With r2SCAN, we obtain for CdGeTeO6 (P-31m) a volume of 12.7 Å^3/atom.